DFT results

DFT (r2SCAN) predicts that NiCu5Al6 [Cmmm] has a states at the Fermi level of 0.19 per eV per atom.
r2SCAN+rVV10 predicts that TlInThCl6 [P-31c] has a distance to the next valence band of 0.00 eV.
DFT (r2SCAN) gives Ba2In3Sn2 [C2/m] an electrons per atom (filled shells, Sn 5s) of 1.5, a band centre from the Fermi level (filled shells, Sn 5s) of -7.01 eV, an electrons per atom (filled shells, Sn 5p) of 3.0 and a band centre from the Fermi level (filled shells, Sn 5p) of -2.22 eV.
DFT (r2SCAN) gives Sr2NiCu3Ge4 [P-4m2] an electrons per atom (filled shells, Ge 4p) of 3.4 and a band centre from the Fermi level (filled shells, Ge 4p) of -2.91 eV.
r2SCAN+rVV10 predicts that K3MoS3 [C2/m] has an energy of formation of -1.18 eV/atom.
DFT (r2SCAN) predicts that Gd2Co2Al [Immm] has a quadrupole coupling size (Co) of 9.54 MHz, a highest NQR line (Co) of 1.86 MHz, a field gradient Vzz (Al) of 1.58 ×10²¹ V/m², a field gradient's asymmetry (Al) of 0.88, a quadrupole coupling size (Al) of 5.62 MHz and a highest NQR line (Al) of 1.52 MHz.
DFT (r2SCAN) gives BaNi5Si2 [Immm] a width of hyperbolic range of 0.00 eV and a mean interband ε2 from 800 to 2500 nm of 35.
DFT (r2SCAN) gives orthorhombic perovskite YInO3 a gap slope with pressure of 42.2 meV/GPa, a calculated gap slope with log volume of -6.69 eV, a calculated least direct gap slope with log volume of -6.69 eV and a hydrostatic bulk modulus of 159 GPa.
r2SCAN+rVV10 gives Cd2Cl3F [C2/m] a volume of 24.2 Å³/atom.
DFT (r2SCAN) predicts that IrPt3Sn4 [P2/m] has an interband ε2 (0.5 eV) of 33, an interband ε2 (0.75 eV) of 14, an interband ε2 (1 eV) of 12, an interband ε2 (1.25 eV) of 18, an interband ε2 (1.5 eV) of 22 and an interband ε2 (2 eV) of 10.
DFT (r2SCAN) gives Rh2Al9 [P21/c] a resistivity times mean free path along worst axis of 37.5 ×10⁻¹⁶ Ω m².
DFT (r2SCAN) gives Ba4AgAu3 [Pmm2] a plasma frequency of 3.74 eV, a rms Fermi velocity of 5.03 ×10⁵ m/s, a resistivity times mean free path of 18.6 ×10⁻¹⁶ Ω m², a lowest plasma frequency of 2.84 eV, a highest plasma frequency of 4.51 eV and a resistivity times mean free path along best axis of 13.0 ×10⁻¹⁶ Ω m².
DFT (r2SCAN) predicts that YMgAgAu [F-43m] has a calculated band gap of 0.00 eV.
r2SCAN+U gives SrAgCoF6 [P42nm] an electrons per atom (filled shells, Ag 4d) of 9.9, a band centre from the valence band top (filled shells, Ag 4d) of -0.85 eV, an electrons per atom (filled shells, Co 3d) of 6.6, a band centre from the valence band top (filled shells, Co 3d) of -5.80 eV, an electrons per atom (filled shells, F 2p) of 5.7 and a band centre from the valence band top (filled shells, F 2p) of -3.81 eV.
r2SCAN+U predicts that La3CoO6 [Cmc21] has a mean electron mass of 23.00 m_e.
hybrid DFT (HSE06) predicts that Cs2PBr5 [I4mm] has a calculated least direct gap of 3.36 eV and a calculated band gap with spin-orbit coupling of 3.07 eV.
r2SCAN+U gives Na3Cd2FeO6 [C2/m] a mean Bader charge (Na) of 0.87 e, a mean Bader charge (Cd) of 1.25 e, a mean Bader charge (Fe) of 1.99 e and a mean Bader charge (O) of -1.18 e.
DFT (r2SCAN) gives Ta2MnRu3 [P4/mmm] a bulk modulus of 214 GPa.
DFT (r2SCAN) gives BaAuAl [P4/nmm] a nearest neighbours (Au–Al) of 2.63 Å and a nearest neighbours (Ba–Au) of 3.45 Å.
DFT (r2SCAN) gives Sc2PtAu [Amm2] an interband ε2 (3 eV) of 9.2 and an interband ε2 (5 eV) of 9.5.
DFT (r2SCAN) predicts that Mg2PdPt6 [P42/mnm] has a resistivity times mean free path along worst axis of 21.0 ×10⁻¹⁶ Ω m².
DFT (r2SCAN) predicts that La2ZrN2Te2 [I4/mmm] has a calculated least direct gap of 0.74 eV and a calculated band gap with spin-orbit coupling of 0.54 eV.
r2SCAN+rVV10 shifted to the HSE06 gap gives LiAgSr2Br6 [R3] a refractive index at long wavelengths of 1.81, an electronic permittivity of 3.29, a refractive index at 589 nm of 1.85, a birefringence at long wavelengths of 0.010, a birefringence at 589 nm of 0.011 and a Abbe number of 33.
DFT (r2SCAN) predicts that Zr2NiZn16 [R3m] has an absorption of a small sphere in water (400 to 700 nm) of 11 μm²/μm³ and an absorption of a small sphere in water (700 to 1350 nm) of 5.3 μm²/μm³.